## gaseous mmp, name: 1-methoxy-2-methyl-2-propoxyl radical
r2SCAN-D4//ωB97X-D3(BJ) results
remark: this method's mean absolute error is over its lab check's limit
adiabatic electron affinity (AEA): 1.78 eV

## gaseous Ir(SiH3)(CO), name: carbonyl(silyl)iridium
ωB97M-V//ωB97X-D3(BJ) results
remark: not checked against measurements; includes a large, rough spin-orbit shift
adiabatic electron affinity (AEA): 2.19 eV

## gaseous Mo(EtCp)H2, name: (ethylcyclopentadienyl)dihydridomolybdenum
r2SCAN-D4//ωB97X-D3(BJ) results
remark: not checked against measurements; a ground state's spin is unsure
adiabatic electron affinity (AEA): 1.07 eV
VDE (anion): 1.24 eV

## gaseous HfF4(NH3), name: amminetetrafluorohafnium
PBE0-D3(BJ)//ωB97X-D3(BJ) results
remark: not checked against measurements; the ion is at best metastable; a dipole-bound anion wouldn't show in this basis
adiabatic electron affinity EA_ad (anion fragments into a weakly bound complex): -0.33 eV

## gaseous MoI, name: molybdenum monoiodide
CCSD(T)//ωB97X-D3(BJ) results
remark: not checked against measurements
adiabatic electron affinity (AEA): 1.49 eV

## gaseous Ta(OMe)3, name: trimethoxotantalum
PBE0-D3(BJ)//ωB97X-D3(BJ) results
remark: not checked against measurements; the ion is at best metastable
adiabatic electron affinity (AEA): -0.34 eV
VDE (anion): 0.42 eV

## gaseous SiFClBrI, name: bromochlorofluoroiodosilane
ωB97M-V//ωB97X-D3(BJ) results
remark: not checked against measurements
adiabatic electron affinity (AEA): 1.24 eV
VDE (anion): 2.78 eV

## gaseous i-Si4H10, name: isotetrasilane
ωB97M-V//ωB97X-D3(BJ) results
remark: not checked against measurements
adiabatic electron affinity (AEA): 0.04 eV
VDE (anion): 1.15 eV

## gaseous CrBr, name: chromium monobromide
B2GP-PLYP-D3(BJ)//ωB97X-D3(BJ) results
remark: not checked against measurements; a ground state's spin is unsure
adiabatic electron affinity (AEA): 1.15 eV
VDE (anion): 1.31 eV

## gaseous SO2Cl2, name: sulfuryl chloride
B2GP-PLYP-D3(BJ)//ωB97X-D3(BJ) results
adiabatic electron affinity (AEA): 2.81 eV

## gaseous TaBr, name: tantalum monobromide
r2SCAN-D4//ωB97X-D3(BJ) results
remark: not checked against measurements; a ground state's spin is unsure
adiabatic electron affinity (AEA): 1.39 eV

## gaseous BBr, name: boron monobromide
PBE0-D3(BJ)//ωB97X-D3(BJ) results
remark: not checked against measurements
adiabatic electron affinity (AEA): 0.37 eV
VDE (anion): 0.65 eV

## gaseous MoCl(NH2), name: amidochloromolybdenum
ωB97M-V//ωB97X-D3(BJ) results
remark: not checked against measurements; a ground state's spin is unsure
adiabatic electron affinity (AEA): 1.13 eV
VDE (anion): 1.60 eV

## gaseous CH3CHCH2CH2CH2CH3
ωB97M-V//ωB97X-D3(BJ) results
remark: not checked against measurements; the ion is at best metastable
adiabatic electron affinity (AEA): -0.13 eV

## gaseous GeMe2(dmae), name: (2-dimethylaminoethoxo)dimethylgermanium
ωB97M-V//ωB97X-D3(BJ) results
remark: not checked against measurements
adiabatic electron affinity (AEA): 1.54 eV

## gaseous NO3, name: the neutral radical of the nitrato ligand
CCSD(T)//ωB97X-D3(BJ) results
adiabatic electron affinity (AEA): 3.99 eV

## gaseous ZrCp(NMe2)2, name: (cyclopentadienyl)bis(dimethylamido)zirconium
ωB97M-V//ωB97X-D3(BJ) results
remark: not checked against measurements; a ground state's spin is unsure; more diffuse functions might bind the anion more; the ion is at best metastable
adiabatic electron affinity (AEA): -0.01 eV
VDE (anion): 0.07 eV

## gaseous SiHPh, name: hydrido(phenyl)silicon
ωB97M-V//ωB97X-D3(BJ) results
remark: not checked against measurements
adiabatic electron affinity (AEA): 1.01 eV

## gaseous Ir(MeCp)(chd), name: (1,3-cyclohexadiene)(methylcyclopentadienyl)iridium
ωB97M-V//ωB97X-D3(BJ) results
remark: not checked against measurements; the ion is at best metastable
EA (adiabatic, to the rearranged anion): -0.82 eV
VDE (rearranged anion): 1.24 eV

## gaseous SiHEt, name: ethylhydridosilicon
B2GP-PLYP-D3(BJ)//ωB97X-D3(BJ) results
adiabatic electron affinity (AEA): 0.78 eV

## gaseous LaOF, name: fluorooxolanthanum
PBE0-D3(BJ)//ωB97X-D3(BJ) results
remark: not checked against measurements; the ion may have a lower form
adiabatic electron affinity (AEA): 0.81 eV
VDE (anion): 0.97 eV

## gaseous BCl(OH2), name: aquachloroboron
B2GP-PLYP-D3(BJ)//ωB97X-D3(BJ) results
remark: not checked against measurements; the ion is at best metastable
adiabatic electron affinity (AEA): 0.37 eV
VDE (anion): 0.70 eV

## gaseous SiMe(CF3), name: methyl(trifluoromethyl)silicon
ωB97M-V//ωB97X-D3(BJ) results
adiabatic electron affinity (AEA): 1.26 eV

## gaseous Ir(SMe2), name: (dimethyl sulfide)iridium
ωB97M-V//ωB97X-D3(BJ) results
remark: not checked against measurements; a ground state's spin is unsure
adiabatic electron affinity (AEA): 0.29 eV

## gaseous CH3CF2CF2
ωB97M-V//ωB97X-D3(BJ) results
remark: not checked against measurements
adiabatic electron affinity EA_ad (anion fragments into a weakly bound complex): 1.53 eV

## gaseous MoO, name: molybdenum monoxide
B2GP-PLYP-D3(BJ)//ωB97X-D3(BJ) results
remark: not checked against measurements; a ground state's spin is unsure
adiabatic electron affinity (AEA): 1.05 eV
VDE (anion): 1.06 eV

## gaseous CH3CCHC(O)CH3
ωB97M-V//ωB97X-D3(BJ) results
remark: not checked against measurements
adiabatic electron affinity (AEA): 1.50 eV

## gaseous SiEt3, name: triethylsilicon
ωB97M-V//ωB97X-D3(BJ) results
adiabatic electron affinity (AEA): 1.06 eV

## gaseous AsCl(OEt), name: chloro(ethoxo)arsenic
ωB97M-V//ωB97X-D3(BJ) results
remark: not checked against measurements
adiabatic electron affinity (AEA): 1.36 eV

## gaseous Ni(PF3)4, name: tetrakis(trifluorophosphine)nickel
ωB97M-V//ωB97X-D3(BJ) results
remark: not checked against measurements
adiabatic electron affinity (AEA): 0.58 eV
VDE (anion): 3.26 eV

## gaseous SnMe3(NSi2H6), name: (disilylamido)trimethyltin
B2GP-PLYP-D3(BJ)//ωB97X-D3(BJ) results
remark: not checked against measurements; the ion is at best metastable
adiabatic electron affinity (AEA): -0.09 eV
VDE (anion): 1.75 eV

## gaseous RuCpCl, name: chloro(cyclopentadienyl)ruthenium
ωB97M-V//ωB97X-D3(BJ) results
remark: not checked against measurements; a ground state's spin is unsure
adiabatic electron affinity (AEA): 0.87 eV
VDE (anion): 0.95 eV